First-principles data

We ran r2SCAN+D3(BJ)-ATM on Cs4CuAg3Po4 [I-42m] (remark: doubtful: the cell and its end members may not have kept one structure) and found that its formation energy referenced to the P4/nmm phases of CsAgPo and CsCuPo is 6.378 meV/atom.